First-principles data

optB88-vdW//rev-vdW-DF2 run on SiF2I2 adsorbed on Si-terminated Mo5Si3(110) (remark: the same calculation in rev-vdW-DF2 missed its lab check on binding energies) finished: harmonic Gibbs free energy of adsorption at 10 Pa and 200 °C = 0.68 eV, harmonic Gibbs free energy of adsorption at 10 Pa and 300 °C = 0.94 eV, harmonic Gibbs free energy of adsorption at 10 Pa and 400 °C = 1.19 eV
optB88-vdW//rev-vdW-DF2 run on atomic iodine adsorbed on copper (111) (remark: the same calculation in rev-vdW-DF2 missed its lab check on binding energies) finished: harmonic Gibbs free energy of adsorption at 10 Pa and 200 °C = -1.84 eV, harmonic Gibbs free energy of adsorption at 10 Pa and 300 °C = -1.64 eV, harmonic Gibbs free energy of adsorption at 10 Pa and 400 °C = -1.43 eV